Calculated properties

r2SCAN meta-GGA predicts that Pt2CuGe3 (P-4m2) has a theoretical density of 10.65 g/cm³ and a DOS at EF of 0.399 per eV per atom.
r2SCAN meta-GGA gives rhombohedral Ga3Si5P2 (R3m) a theoretical density of 3.33 g/cm³, an atomization energy per atom of 4.01 eV/atom and a DOS at EF of 0.174 per eV per atom.
r²SCAN+rVV10 gives MgIn2SnAs4 (I-42m) a theoretical density of 5.03 g/cm³, a formation energy with respect to competing phases of 0 meV per atom and an atomization energy per atom of 3.23 eV/atom.
r2SCAN meta-GGA predicts that cubic Rb2WO4 (Fd-3m) has a theoretical density of 5.04 g/cm³, a formation energy with respect to competing phases of 55 meV per atom and an atomization energy per atom of 5.28 eV/atom.
r²SCAN+rVV10 predicts that rhombohedral CaZrF6 (R-3) has a theoretical density of 3.20 g/cm³, a formation energy with respect to competing phases of 72 meV per atom and an atomization energy per atom of 5.81 eV/atom.
r2SCAN meta-GGA gives tetragonal LiCo2FeO4 (I-42m) a theoretical density of 4.57 g/cm³, a formation energy with respect to competing phases of 44 meV per atom and an atomization energy per atom of 4.90 eV/atom.
r2SCAN meta-GGA gives Zr6TcAs2 (P-62m) a theoretical density of 7.35 g/cm³, an atomization energy per atom of 5.88 eV/atom and a DOS at EF of 0.943 per eV per atom.
r²SCAN+rVV10 predicts that rhombohedral ZnBN (R-3m) has a theoretical density of 4.22 g/cm³, a formation energy with respect to competing phases of 55 meV per atom, an atomization energy per atom of 5.14 eV/atom and a DOS at EF of 0.08 per eV per atom.
r2SCAN meta-GGA predicts that trigonal LiCu2Zn3 (P-3m1) has a theoretical density of 7.25 g/cm³, a formation energy with respect to competing phases of 0 meV per atom, an atomization energy per atom of 2.45 eV/atom and a DOS at EF of 0.22 per eV per atom.
r²SCAN+rVV10 gives hexagonal Tl3TaSe2 (P-6m2) a theoretical density of 10.66 g/cm³, a formation energy with respect to competing phases of 33 meV per atom, an atomization energy per atom of 3.96 eV/atom and a DOS at EF of 0.35 per eV per atom.
r2SCAN meta-GGA gives sulvanite Cu3NbSe4 (P-43m) a theoretical density of 5.48 g/cm³, a formation energy with respect to competing phases of -112 meV per atom and an atomization energy per atom of 4.14 eV/atom.
r2SCAN meta-GGA gives rhombohedral BaSn4Te3S2 (R-3m) a theoretical density of 5.67 g/cm³ and an atomization energy per atom of 3.47 eV/atom.